compound, space group, case, method, result
Sc3InS6, R3, -, DFT-r2SCAN, softest optical mode frequency at q = 0 (negative if unstable) 91.36 cm⁻¹; mean electronic dielectric constant ε_∞ 7.552; polarization-averaged long-wavelength refractive index 2.748; double refraction (n_e − n_o) 0.012
rhombohedral Cd4Zn3S6Se, "R3m, rhombohedral", under 1 GPa pressure, MACE-MPA-0 (machine-learned potential), softest optical mode frequency at q = 0 (negative if unstable) 22.25 cm⁻¹
NaSiH, P21/m, -, MACE-MPA-0 (machine-learned potential), softest optical mode frequency at q = 0 (negative if unstable) 115.3 cm⁻¹
L12 TiAl3, -, +0.5% biaxial strain parallel to (001), DFT-PBEsol, softest optical mode frequency at q = 0 (negative if unstable) 257.6 cm⁻¹